Simulation summary

With r2SCAN, we obtain for a Si_Hf-Oᵢ pair in HfZrO₄ (space group #7) (polar ortho. phase, Hf and Zr (001) planes stacked alternately, O site of coordination number 4, net charge +2, C1 defect symmetry) a mean distance from Si to 3 O neighbours (for the defect's Si) of 1.643 Å, a bond length O-O (the shortest at the defect) of 1.464 Å, a bond length O-O (the 2nd shortest at the defect) of 1.471 Å and a net spin moment of 0 μB.